Computed values

crystal & symmetry & system & method & result \\
\hline
ZnPbHg₂SeTe₃ & Pmm2, #25 & cell parameters taken from ZnCdHg₂SeTe₃ & r2SCAN & calculated band gap E_g 0.1 eV \\
NbWSe₄ & Cm, #8 & cell parameters taken from NbWTe₄ & HSE06 & calculated band gap E_g 0.0 eV \\
Sr₂Lu₂Cu₂Se₃S₃ & Cm, #8 & ε_[010] = +3%, uniaxial & HSE06 & calculated minimum direct band gap 2.386 eV \\
TiPt₂S₂Se₄ & P3m1, #156 & - & optB88-vdW & DOS within ~0.2 eV of E_F 0.189 states/eV per atom \\